Computed values

[DD-RSH-CAM] C4H8Cl2N8Zn (P2_1/c), at 3 GPa: calculated minimum direct band gap = 7.596 eV
[HSE12s] S2Se2Te2W3 (P3m1), -2% biaxial strain parallel to (0001) (remark: doubtful: the gap is so narrow that the bands may be crossed or inverted): calculated minimum direct band gap = 0.526 eV
[AM05] LuMg3N3O3Sc2 (C2/m): calculated minimum direct band gap = 0.673 eV
[HSE06] 4H-SiC (P63mc), +3.6% shear strain between [1-100] and [0001]: calculated minimum direct band gap = 4.338 eV, harmonic average of the effective mass of holes over crystal directions = 0.584 m_e, energy relative to the unstrained structure = 7.140 meV/atom, shear stress = 6.183 GPa; vs experiment: unstrained SiC (3C, F-43m): smallest direct gap 5.8 eV (X5v-X1c critical point transition, assigned with band calculation, reflectivity); unstrained SiC (4H, P63mc): hole mass 1 m_e (300 K)